Calculated properties

Calculations on orthorhombic P1 V2 [Pnma, orthorhombic] with DFT (r2SCAN) yield an elastic constant (C44) of 138 GPa, an elastic constant (C55) of 104 GPa and an elastic constant (C66) of 142 GPa. With DFT (r2SCAN), we obtain for FePt6Al [P4/mmm] a sizes of spin moments (with spin-orbit coupling, Fe) of 3.61 μB. Calculations on hexagonal Ca2 Ir12 Si7 [P-6, hexagonal] with DFT (r2SCAN) yield an interband ε2 (0.5 eV) of 60, an interband ε2 (0.75 eV) of 40, an interband ε2 (1 eV) of 27, an interband ε2 (1.25 eV) of 33, an interband ε2 (1.5 eV) of 34 and an interband ε2 (2 eV) of 20. With DFT (r2SCAN), we obtain for hexagonal Cu2 La1 Zn3 [P6/mmm, hexagonal] a field gradient Vzz (La) of 3.40 ×10²¹ V/m², a field gradient's asymmetry (La) of 0.00, a quadrupole coupling size (La) of 16.9 MHz, a highest NQR line (La) of 3.63 MHz, a field gradient Vzz (Cu) of -3.01 ×10²¹ V/m² and a field gradient's asymmetry (Cu) of 0.00.